WC (#187), Co diffusion by exchange with a vacancy, W-substitutional, in a pair with V_W, rich limits at Δμi = 0 or zero vacancy formation energy, whichever is reached first, without other compounds
functional: r²SCAN
remark: this method missed its lab check; diffusion in real samples may be far faster
activation energy for diffusion including vacancy formation in the tungsten-rich limit: 9.56 eV
activation energy for diffusion including vacancy formation in the carbon-rich limit: 9.10 eV

vapor-phase ligand metathesis of Rh(CH2CHCH2)(CO)2 with Al(CH3)3 giving Rh(CH3)(CO)2 and Al(CH2CHCH2)(CH3)2
functional: transition-state theory with Eckart tunneling on r²SCAN-D4//ωB97X-D3(BJ)
remark: not checked against measurements; in ωB97M-V at 300 °C it's limited by the products' separation, so only an upper bound
log₁₀[k∞(100 °C)/(cm³ molec⁻¹ s⁻¹)]: -29.2
log₁₀[k∞(200 °C)/(cm³ molec⁻¹ s⁻¹)]: -24.7
log₁₀[k∞(300 °C)/(cm³ molec⁻¹ s⁻¹)]: -21.7
log₁₀[k∞(400 °C)/(cm³ molec⁻¹ s⁻¹)]: -19.6

Ir(PF3)3(a) → Ir(PF3)2(a) + PF3(a), IrAl(110), Al/Ir termination
functional: harmonic transition-state theory on RPBE//rev-vdW-DF2
remark: a lower path, on which other bonds change too, may exist
base-10 logarithm of the forward reaction rate constant in s⁻¹ at 200 °C: 7.5
base-10 logarithm of the forward reaction rate constant in s⁻¹ at 300 °C: 8.7
base-10 logarithm of the forward reaction rate constant in s⁻¹ at 400 °C: 9.5
log10 of the backward rate constant in site⁻¹ s⁻¹ at 300 °C and unit coverages: -0.6

the gas-phase dissociation C2F5I⁻ → CF3CFI + F⁻, parent molecule: pentafluoroiodoethane
functional: ωB97M-V//ωB97X-D3(BJ)
remark: not checked against measurements
dissociation energy at 0 K: 2.94 eV

amorphous In-Zn-O with In:Zn = 1:1, In atom (bonded to 6 O; 3.73 Å from the defect) at an O vacancy holding one H (charge -1; as H on metal; the missing O was bonded to 2 In and 1 Zn; nearest metals In at 1.6 Å, In at 1.8 Å, Zn at 2.3 Å, In at 3.2 Å and In at 3.3 Å)
functional: r²SCAN
remark: not checked against measurements; a learned potential made the glass; the structure isn't a minimum in HSE06; it may ionize in a larger cell; metals trap two of the electrons, and in HSE06 such forms are almost never as stable as charge +1; without the cell's charged background, about 0.2 eV higher per unit of positive charge; with the core hole its sign may differ
initial-state In 1s binding energy relative to the average for indium in the defect-free film: -0.01 eV
initial-state In 1s core-level shift (CLS) from the same atom's binding energy in the pristine structure: 0.28 eV

the gas-phase dissociation MnH → Mn + H
functional: r²SCAN-D4//ωB97X-D3(BJ)
remark: not checked against measurements; a ground state's spin is unsure
0 K bond dissociation energy: 2.03 eV

α-cristobalite SiO2(101) with an F coverage of 4.9 nm⁻², ligand transfer F* + SiCl2(CH3)2 → Cl* + SiFCl(CH3)2, which hands Cl to a top Si atom (originally bonded to 3 O and 1 F), 1.63 nm² slab cell
functional: r²SCAN+rVV10
zero-point energy contribution to the activation energy from the adsorbed state: -0.01 eV
change in zero-point energy from the separated reactants to the transition state: 0.01 eV
zero-point energy correction to the pre-reaction adsorption energy: 0.02 eV
zero-point contribution to the reaction energy with reactants and products both at infinite separation: -0.01 eV

gas-phase dissociative electron attachment e⁻ + Ge(iPr)Cl3 → Ge(iPr)Cl2 + Cl⁻
functional: PBE0-D3(BJ)//ωB97X-D3(BJ)
remark: not checked against measurements
thermochemical threshold at 0 K: 0.43 eV

Ba-doped monoclinic Hf0.5Zr0.5O2 (P21/c) with Ba on 3.12% of cation sites and charge-compensating vacancies on 1.56% of O sites, εxx = εyy = -1% referred to the polar phase's (001) plane, this phase's own lowest-energy orientation, one SQS realization, Zr16Hf15BaO63
functional: r²SCAN+rVV10
effective CN of Ba: 5.8
average bond length of Ba: 2.545 Å
effective CN of Hf: 6.6
average bond length of Hf: 2.116 Å
effective CN of Zr: 6.6
average bond length of Zr: 2.130 Å

gas-phase dissociative ionization e⁻ + Ti(NH2)3(NMe2) → Ti(NH2)2(NMe2)⁺ + NH2 + 2 e⁻
functional: r²SCAN-D4//ωB97X-D3(BJ)
remark: not checked against measurements
thermochemical threshold at 0 K: 9.56 eV

Ni3Sn (#59), structure optimized with r2SCAN, axes chosen so that b > c > a
functional: PBEsol
ρ₀λ product along a (constant mean free path approximation): 8.68 ×10⁻¹⁶ Ω m²
ρ₀λ product along b (constant mean free path approximation): 12.8 ×10⁻¹⁶ Ω m²
ρ₀λ product along c (constant mean free path approximation): 9.64 ×10⁻¹⁶ Ω m²
resistivity times electron mean free path (same λ for all states, from the directional mean of the conductivity): 10.1 ×10⁻¹⁶ Ω m²

bare (0001) face of cobalt, reaction Ru(EtCp)2 → Ru(EtCp)* + EtCp* (Ru(EtCp)2 = bis(ethylcyclopentadienyl)ruthenium) at a full inhibitor layer of acetic acid (bound by AcOH → C2H3O2* + ½ H2; 6.8 per nm²), less one molecule per cell,, lateral cell area 1.47 nm², under 10 Pa of gas
functional: transition-state theory on r²SCAN+rVV10
remark: not checked against measurements; from a constrained structure, not a true saddle; the inhibitors move aside, over an unknown barrier; with estimated vibrations
log10 of the frequency factor for reaction of the adsorbed molecule in s⁻¹ at 250 °C: 13.1
lg(k/s⁻¹) for the reaction starting from the adsorbed state, 250 °C: -27.7

gas-phase dissociation CF3CH=CHF⁻ → CF3CHCH + F⁻, parent molecule: (E)-1,3,3,3-tetrafluoropropene
functional: ωB97M-V//ωB97X-D3(BJ)
remark: not checked against measurements; the ion is at best metastable
dissociation energy at 0 K: 1.69 eV

neutral Al atom interacting with a neutral Os atom in vacuum, lowest electronic state found, classical scattering, repulsive part of the potential, vs. center-of-mass energy
functional: scalar-relativistic CCSD(T)
remark: not checked against measurements; a point of its curve is missing
momentum transfer cross-section σmt at a collision energy of 100 eV: 3.87 Å²

gas-phase EI fragmentation pathway SiH2(PH3) + e⁻ → [SiH2]⁺ + PH3 + 2e⁻
functional: B2GP-PLYP-D3(BJ)//ωB97X-D3(BJ)
remark: not checked against measurements
thermochemical threshold at 0 K: 9.93 eV

clean TiN(100), reaction [C5H7O2]* + Ru(PhEt)(Et-chd) → [C5H7O2]Ru(PhEt)* + Et-chd (Ru(PhEt)(Et-chd) = (1-ethyl-1,4-cyclohexadiene)(ethylbenzene)ruthenium) at a full inhibitor layer of acetylacetone (enol) (bound by Hacac → C5H7O2* + ½ H2; 3.4 per nm²), less one molecule per cell,, in-plane cell area 1.78 nm²
functional: r²SCAN+rVV10
remark: not checked against measurements; a higher saddle may lie on the way; from a constrained structure, not a true saddle
transition-state energy referenced to the reactants at infinite separation: 1.60 eV

gaseous iPrNH2, name: isopropylamine
functional: ωB97X-D3(BJ)
net Hirshfeld charge on each CH3 fragment: 0.01 e
CH group charge (Hirshfeld): 0.02 e
NH2 group charge (Hirshfeld): -0.04 e

a free-standing (110) film of 3 cation layers cut from tetragonal (P42/nmc) ZrO2, indexed on a 3.6 × 3.6 × 5.2 Å cell, bare
functional: one-shot HSE06 on r²SCAN+rVV10 orbitals and geometries
remark: not checked against measurements; the film left that phase as it relaxed, and what it became depends on the search; the k-mesh can miss a band edge
two-surface average ionization energy (IE): 8.27 eV
electron affinity χ (two-surface average): 2.89 eV
calculated E_gap (counting any surface states): 5.38 eV

one Ta atom on free-standing monolayer 1T-TiS2 with two S vacancies, one in each face and as close as they can be, where it lands
functional: r²SCAN+rVV10
remark: the spin state depends on the k-mesh
μ_Ta (Hirshfeld): 0.05 μB
net magnetic moment (spin): 0.01 μB

TiC (#225), Ru dissolved, rich limits from the elemental reference phases or the onset of spontaneous vacancy formation, neglecting secondary compound phases
functional: optB86b-vdW on r²SCAN geometries
remark: the same calculation in r2SCAN missed its lab check
Ti-rich equilibrium activation enthalpy of diffusion via V_C, with its most stable site as the zero of energy: 4.88 eV
equilibrium Ea for C-vacancy-assisted diffusion from the ground-state site, C-rich: 7.46 eV

SiCl3F adsorbed on Si-terminated MnP-type RhSi(011) (axes b < a < c)
functional: optB88-vdW//rev-vdW-DF2
remark: the same calculation in rev-vdW-DF2 missed its lab check on binding energies
harmonic Gibbs free energy of adsorption at 10 Pa and 200 °C: 0.67 eV
harmonic Gibbs free energy of adsorption at 10 Pa and 300 °C: 0.91 eV
harmonic Gibbs free energy of adsorption at 10 Pa and 400 °C: 1.14 eV

2H-AlN, P substituting for Al, charge -1, spin 1/2, about Cs symmetry, nucleus: N with 3 Al at 1.82 to 1.83 Å, 2.52 Å from the atom with the most spin
functional: DD-PBE0 on HSE06 geometries
remark: this charge is never the stable one
isotropic hyperfine parameter A_iso of ¹⁴N: 50.0 MHz
¹⁴N anisotropic hyperfine constant b (A∥ = a + 2b): 7.88 MHz
CQ(¹⁴N): 0.64 MHz
spin density integrated over the atom's Voronoi cell: 0.168 electrons

oxygen vacancy in amorphous In–Ga–Zn–O (In:Ga:Zn = 2:1:3), realization no. 6 of the 162-atom cell
functional: DD-PBE0
remark: a learned potential made the glass; not checked against measurements
long-range migration barrier from the lowest-energy site, charge state +2: 1.31 eV

amorphous form of InGaZnO4, H atom (of a hydroxyl; nearest O at 0.971 and 2.39 Å; its O has Zn at 2.05 Å (which has 4 O), Zn at 2.09 Å (5 O), In at 2.28 Å (6 O)) at interstitial H (charge +1; as a hydroxyl; nearest metals Zn at 2.3 Å, Zn at 2.3 Å, Zn at 2.5 Å, In at 2.6 Å and Ga at 2.9 Å)
functional: LAK on r²SCAN geometries
remark: such values missed their lab check, which had only other elements; a learned potential made the glass
²H quadrupole coupling constant C_Q: 0.287 MHz
quadrupole asymmetry parameter η: 0.02

tetragonal (P42/nmc) Hf0.5Zr0.5O2 with uncompensated vacancies on 1.56% of the O sites, clamped to the polar phase's (001) plane at -2% biaxial strain, in its own lowest orientation, one quasi-random Hf16Zr16O63 cell
functional: r²SCAN+rVV10
mass density ρ: 8.362 g cm⁻³
effective polar-mode frequency: 182 1/cm

the (100) surface of rutile (P42/mnm) TiO2, with water at a chemical potential of -1.0 eV from a free molecule's energy at 0 K, lowest termination found
functional: r²SCAN+rVV10
remark: this method missed its lab check
surface energy: 0.94 J/m²

the aqueous cleavage of the Si-N bond of Si(NHSiH3)2(NH2)-NH2 (a cluster model of silicon nitride) by HF2⁻, 3 further explicit waters, etchant at 1 mol/L, associative path
functional: LC-ωPBE-D3(BJ)/SMD//B3LYP-D4
remark: this method missed its lab check
complexation free energy at 25 °C (reactant complex minus separated reactants): 17.6 kJ/mol
Gibbs free energy change at 25 °C from the separated reactants to transition state 1 (Si-F bond-forming step): 35.6 kJ/mol
Gibbs free energy of the first intermediate (adduct) relative to the separated reactants at 25 °C: -20.6 kJ/mol
second-intermediate free energy referenced to the free reactants (adduct, 25 °C): -20.1 kJ/mol
Gibbs energy at 25 °C of the second transition state, where the silicon–nitrogen bond breaks, referenced to infinitely separated reactants: -3.4 kJ/mol
ΔG(separated reactants → product complex) at 25 °C: -42.3 kJ/mol

a-Si3N4 with 4.3 NH2/nm² and 4.3 NH/nm², reaction N-H* + SiPh(OMe)3 → N-SiPh(OMe)2* + MeOH (SiPh(OMe)3 = trimethoxy(phenyl)silane), lateral cell area 1.16 nm², under 10 Pa of gas
functional: transition-state theory on r²SCAN+rVV10
remark: this method missed its lab check on sticking probabilities; its edge-sharing tetrahedra may be unusually reactive; one patch of a glass that a learned potential made; the slab has a lower form
log10(k_−1/s⁻¹) for the reverse step at 250 °C: 3.5
log10 of the probability of reaction per gas-surface collision at 250 °C: -10.7

orthorhombic WO2 (Pnma)
functional: rev-vdW-DF2
minimum O-O distance: 2.652 Å
shortest oxygen-tungsten distance: 1.986 Å
minimum W-W distance: 2.540 Å

Al3Nb (#139), D0_22 structure, 0.2 at.% excess Al
functional: RPBE + dilute-defect thermodynamics
remark: the same calculation in r2SCAN missed its lab check on diffusion in compounds; a lower path may exist
in-plane (⟂ c) effective diffusion activation energy at 300 °C, Nb vacancy mechanism, including formation and migration terms: 4.18 eV
effective activation energy for divacancy-mediated diffusion in the basal plane at 300 °C (formation + migration): 4.54 eV

Si (Fd-3m), ordered alloy with Te on 1 of 16 Si sites, neutral Si15Te cell of symmetry F-43m, in shear on (111) along [11-2], other stresses relaxed
functional: r²SCAN
shear stress (true) at 38.5% applied shear strain: 7.47 GPa
shear stress (true) at 42% applied shear strain: 7.64 GPa
shear stress (true) at 45.5% applied shear strain: 7.62 GPa

amorphous Al2SiO5 network, one triplet O2 molecule, bottleneck of a single cell, ring of 3 Al + 4 Si + 7 O, center 1.56 Å from nearest unperturbed host atom, min. contact O–O 2.28 Å
functional: r²SCAN on r²SCAN+rVV10 geometries
remark: not checked against measurements; a learned potential made the glass; bonds of the glass change; the search can miss sites where the gas takes an electron or reacts; counted from a lower form of the glass
migration barrier from the lowest-energy site to the highest saddle point on the most favorable path through the glass: 2.17 eV